Task: estimate the r²SCAN result for W on Al's site in wurtzite AlN [P63mc] (charge +3, atom: Al with 4 N at 1.86 to 2.02 Å, 3.2 Å from the defect).
Answer: QTAIM atomic charge of Al in the ground state 2.40 e and defect-induced change in the Bader charge on aluminum 0.00 e

Task: estimate the r2SCAN on r2SCAN+rVV10 geometries result for a surface Al atom (bonded to 6 Ru and Al, and to 2 F of the adsorbate; 0.2 Å above the adsorbate-free surface's top heavy atom) beside reacted WF6 (split into F4W (on Al and Ru) and 2 × F (on Al and Ru)) on clean (110)-oriented RuAl surface (at a coverage of 1.00/nm²) (remark: other products may be lower).
Answer: atoms-in-molecules (AIM) charge on Al in the ground state 2.10 e and Bader charge of Al with the core hole (hole charge included) 1.17 e

Task: estimate the r²SCAN result for O on As's site in zinc-blende AlAs [F-43m] (charge +1, atom: Al with 1 O at 1.93 Å and 3 As at 2.45 to 2.52 Å, 1.9 Å from the defect).
Answer: QTAIM atomic charge of Al in the ground state 2.08 e and defect-induced change in the Bader charge on aluminum 0.09 e

Q: What does r²SCAN give for an extra Al atom in amorphous MgSiO3 (charge 0, mean over cells) (remark: a learned potential made the glass; charge or spin leaves the guest in some cells)?
A: The Bader charge on the aluminum (Al) atom before migration is 2.59 e, the total magnetic moment in the initial state of migration is 1 Bohr magnetons, the shortest interatomic distance to Al in the initial state of migration is 1.77 Å and the strain energy of the amorphous host at the initial state of the hop is 10.82 eV.

Q: What does r2SCAN on r2SCAN+rVV10 geometries give for a surface Al atom (bonded to H and 3 O; 0.6 Å above the adsorbate-free surface's top heavy atom; one of 2 alike) beside reacted SiH2 (split into Si (on O) and 2 × H (on Al)) on clean α-Al2O3(0001) (at a coverage of 0.73/nm²) (remark: other products may be lower)?
A: The atoms-in-molecules (AIM) charge on Al in the ground state is 2.41 e and the Bader charge of Al with the core hole (hole charge included) is 2.72 e.

Task: estimate the r²SCAN result for an excess Al atom in non-crystalline WSi2 (initially placed in the largest voids and relaxed, averaged over sites) (remark: a learned potential made the glass).
Answer: Bader charge of Al at its equilibrium site 1.96 e, atomic volume of Al at its relaxed site from Bader analysis 6.1 Å3, m_Al at the local minimum 0.0 Bohr magnetons and shortest interatomic distance from Al after relaxation 2.46 Å

Task: estimate the r2SCAN on r2SCAN+rVV10 geometries result for an Al atom (in C3H7AlO; bonded to O, and to 2 O of the surface) of the adsorbed product of the step O-AlMe(OiPr)* + H → O-Al(OiPr)* + CH4 (earlier: AlMe2(OiPr) monomer binds at O-H and loses Me as CH4) on α-cristobalite SiO2(101) with 4.9 single silanols per nm² (coverage 0.61 per nm²) (remark: the product may have lower forms).
Answer: atoms-in-molecules (AIM) charge on Al in the ground state 1.75 e, Bader charge of Al with the core hole (hole charge included) 2.22 e, local spin magnetic moment on Al in the ground state 0.24 Bohr magnetons, Al local magnetic moment (spin part, with core hole) 0.35 Bohr magnetons and screening electrons gained by the adsorbate with the core hole (Bader count, which overstates charge transfer) 0.33

Q: What does r²SCAN give for an excess Al atom in non-crystalline Si4O5N2 (q = +1, mean over supercells) (remark: a learned potential made the glass)?
A: The Bader charge on the aluminum (Al) atom before migration is 2.57 e, the total magnetic moment in the initial state of migration is 0 Bohr magnetons, the shortest interatomic distance to Al in the initial state of migration is 1.77 Å and the strain energy of the amorphous host at the initial state of the hop is 8.13 eV.

Task: estimate the r2SCAN on r2SCAN+rVV10 geometries result for a surface Al atom (bonded to 6 Ni and 4 Al, and to Cl of the adsorbate; 0.1 Å above the adsorbate-free surface's top heavy atom; one of 3 alike) beside reacted GeCl4 (split into Cl3Ge (on Al and Ni) and Cl (on Al and Ni)) on clean (110)-oriented NiAl surface (at a coverage of 1.08/nm²) (remark: other products may be lower).
Answer: atoms-in-molecules (AIM) charge on Al in the ground state 1.68 e, Bader charge of Al with the core hole (hole charge included) 0.18 e and max–min spread in initial-state Al 2p3/2 chemical shifts among like atoms 0.05 eV

Task: estimate the r2SCAN on r2SCAN+rVV10 geometries result for an Al atom (in CH3Al; bonded to C, and to 3 Co of the surface) of reacted AlMe2Cl (split into CH3Al (on Co), CH3 (on Co) and Cl (on Co)) on Co(0001) (clean surface) (at a coverage of 1.19/nm²) (remark: other products may be lower).
Answer: atoms-in-molecules (AIM) charge on Al in the ground state 1.75 e, Bader charge of Al with the core hole (hole charge included) 0.68 e and screening electrons gained by the adsorbate with the core hole (Bader count, which overstates charge transfer) 1.90

Task: estimate the r²SCAN result for an excess Al atom in non-crystalline Ni60Nb40 (initially placed in the largest voids and relaxed, averaged over sites) (remark: a learned potential made the glass).
Answer: Bader charge of Al at the saddle point of the lowest-barrier hop 1.42 e, atomic volume of Al from Bader analysis, saddle point of the easiest hop 8.2 Å3, μ(Al) at the saddle point, lowest-barrier hop 0.0 Bohr magnetons and NN distance of Al (saddle point, lowest-barrier hop) 2.27 Å

Task: estimate the r2SCAN on r2SCAN+rVV10 geometries result for a surface Al atom (bonded to 9 Al, and to C of the adsorbate; 0.2 Å above the adsorbate-free surface's top heavy atom) beside intact adsorbed acetic acid on Al(111) (clean surface) (at a coverage of 0.91/nm²).
Answer: atoms-in-molecules (AIM) charge on Al in the ground state 0.67 e and Bader charge of Al with the core hole (hole charge included) -0.69 e